Computed values

DFT (PBE) gives GeSn3O8 (space group Pmmm) an average electron effective mass of 0.17 m_0.